DFT results

MnCo2Zn [Fm-3m, cubic] was studied in PBEsol, where its mean density of states in a window of roughly ±0.2 eV centred on E_F equals 0.986 states/eV per atom, its average Fermi velocity equals 1.644 10⁵ m/s, its near-E_F spin polarization equals 66.84 %, its shear modulus (VRH average) equals 72.74 GPa, its E_VRH equals 196.1 GPa and its elastic tensor component C11 equals 240.1 GPa.
PtCu [Cmmm, orthorhombic] was studied in PBEsol, where its mean density of states in a window of roughly ±0.2 eV centred on E_F equals 0.680 states/eV per atom and its relative energy vs. the Pmmn polymorph equals -13.66 meV per atom.
Y6FeAs2 [P-62m, hexagonal] was studied in r²SCAN, where its mean density of states in a window of roughly ±0.2 eV centred on E_F equals 0.823 states/eV per atom, its near-E_F spin polarization equals 34.45 % and its largest single-site spin moment (m_max) equals 2.739 μB.
La2W2C3 [C2/m, monoclinic] was studied in GAM, where its mean density of states in a window of roughly ±0.2 eV centred on E_F equals 0.482 states/eV per atom.
Within AM05, La3Cu2Zn4 [C2/m] (+1.2% shear strain between [100] and [010]) is found to have a mean density of states in a window of roughly ±0.2 eV centred on E_F of 0.848 states/eV per atom.
Within PBEsol, quaternary Heusler MnRhCoSn is found to have a mean density of states in a window of roughly ±0.2 eV centred on E_F of 0.283 states/eV per atom, an average Fermi velocity of 6.191 10⁵ m/s, a near-E_F spin polarization of 80.65 %, a shear modulus (VRH average) of 73.44 GPa, an E_VRH of 195.4 GPa and an elastic tensor component C11 of 247.6 GPa.
In2B2Sb3As [P3m1, trigonal] was studied in r²SCAN+rVV10, where its mean density of states in a window of roughly ±0.2 eV centred on E_F equals 0.164 states/eV per atom.
BaRh3Zn2 [P6/mmm, hexagonal] (-3.6% (0001) biaxial strain) was studied in r²SCAN (remark: doubtful: the average over energy may be far from the value at the Fermi level itself, and can even change the other way), where its mean density of states in a window of roughly ±0.2 eV centred on E_F equals 0.996 states/eV per atom.
W5Ta4Co [P4/mmm] (on the lattice of Nb5Ta4Co) was studied in SOGGA11, where its mean density of states in a window of roughly ±0.2 eV centred on E_F equals 0.738 states/eV per atom, its near-E_F spin polarization equals -5.13 % and its largest single-site spin moment (m_max) equals 1.202 μB.
Within rVV10, SnTe3 [P4/nmm] (started as P4/nmm) is found to have a mean density of states in a window of roughly ±0.2 eV centred on E_F of 0.507 states/eV per atom.
Within TM, elemental rhodium [Fm-3m, cubic] (ε_[111] = +1.2%, uniaxial) is found to have a mean density of states in a window of roughly ±0.2 eV centred on E_F of 1.337 states/eV per atom, an average Fermi velocity of 5.955 10⁵ m/s, a ΔE vs. the undeformed cell of 3.151 meV per atom and a tension-positive uniaxial stress of 6.063 GPa.
Ag4Au5Zn [P2/m] (+1% uniaxial strain along [100], other dimensions held) was studied in WC, where its mean density of states in a window of roughly ±0.2 eV centred on E_F equals 0.272 states/eV per atom.
Within PBEsol, Co3Ni [I4/mmm] (+2% uniaxial strain along [110], other dimensions held) is found to have a mean density of states in a window of roughly ±0.2 eV centred on E_F of 1.024 states/eV per atom, a near-E_F spin polarization of -72.03 %, a largest single-site spin moment (m_max) of 1.713 μB, a ΔE vs. the undeformed cell of 5.013 meV per atom and a tension-positive uniaxial stress of 7.965 GPa.
GeCSi6 [Cmm2, orthorhombic] was studied in PBEsol, where its mean density of states in a window of roughly ±0.2 eV centred on E_F equals 0.069 states/eV per atom.
HgSiSe [P3m1, trigonal] was studied in WC, where its mean density of states in a window of roughly ±0.2 eV centred on E_F equals 0.302 states/eV per atom and its average Fermi velocity equals 8.020 10⁵ m/s.
Within r²SCAN, TaCu2Al5 [I4/mmm, tetragonal] is found to have a mean density of states in a window of roughly ±0.2 eV centred on E_F of 0.350 states/eV per atom, a shear modulus (VRH average) of 57.66 GPa, an E_VRH of 151.1 GPa, an elastic tensor component C11 of 216.9 GPa, an elastic tensor component C12 of 77.37 GPa and an elastic tensor component C13 of 123.4 GPa.
Within r²SCAN, V5Al4 [I4/mmm, tetragonal] (+0.5% (110) biaxial strain) is found to have a mean density of states in a window of roughly ±0.2 eV centred on E_F of 0.527 states/eV per atom, a ΔE vs. the undeformed cell of 0.502 meV per atom and a direction-averaged in-plane stress σ_ip (positive for tension) of 1.311 GPa.
TiOCl [Pmmn] (-0.75% uniaxial strain along [010]) was studied in r²SCAN+rVV10 (remark: doubtful: the average over energy may be far from the value at the Fermi level itself, and can even change the other way), where its mean density of states in a window of roughly ±0.2 eV centred on E_F equals 0.507 states/eV per atom.
hcp Cr [P63/mmc] was studied in PBEsol, where its mean density of states in a window of roughly ±0.2 eV centred on E_F equals 1.520 states/eV per atom, its average Fermi velocity equals 3.300 10⁵ m/s and its energy relative to bcc equals 419.6 meV per atom.
Within PBEsol, B2 CaCd is found to have a mean density of states in a window of roughly ±0.2 eV centred on E_F of 0.641 states/eV per atom, an average Fermi velocity of 7.039 10⁵ m/s and a relative energy vs. the Pnma polymorph of -49.30 meV per atom.
ordered Zr0.5Ti0.5Pd [P4/mmm, tetragonal] (-1% (001) biaxial strain) was studied in HSE06, where its mean density of states in a window of roughly ±0.2 eV centred on E_F equals 0.606 states/eV per atom and its average Fermi velocity equals 5.203 10⁵ m/s.
Sc2Cu4SiGeC2 [Amm2, orthorhombic] was studied in PBEsol, where its mean density of states in a window of roughly ±0.2 eV centred on E_F equals 0.418 states/eV per atom.
Within optB88-vdW, Ta7Ni [I4/mmm, tetragonal] (pressurized to 1.5 GPa) is found to have a mean density of states in a window of roughly ±0.2 eV centred on E_F of 0.744 states/eV per atom.
K2Cu [P6/mmm, hexagonal] was studied in r²SCAN+SOC, where its mean density of states in a window of roughly ±0.2 eV centred on E_F equals 0.393 states/eV per atom and its average Fermi velocity equals 6.409 10⁵ m/s.